a-SiO₂ (4.1 OH/nm²), etch step (*O)2SiF2 + NH3(g) → (*O)SiF2(NH2) + *OH (NH3 breaking the Si-O back bond; once the site has reacted with 1 HF), Si site with initial bond lengths Si-F 1.57, 1.58 Å and Si-O 1.59, 1.61 Å, breaking the 1.59 Å bond, 1.45 nm² cell by rev-vdW-DF2//r²SCAN+rVV10 (remark: not checked against measurements; one patch of a glass that a learned potential made; one site of one small amorphous model; the surface is metastable, as it has a lower form) => pre-reaction adsorption energy (negative = favorable) -0.79 eV
Si(111) with one F bonded to every outermost Si atom, etch step (*Si)SiF3 + F2(g) → *SiF + SiF4(g) (F2 breaking the last Si-Si back bond; once the site has reacted with 2 F2), surface area of 1.15 nm² per cell by r²SCAN+rVV10 (remark: not checked against measurements; an adsorbed atom starts beneath the surface) => pre-reaction adsorption energy, negative for a bound state -0.10 eV, ΔE (separated reactants → separated products, best site) -8.26 eV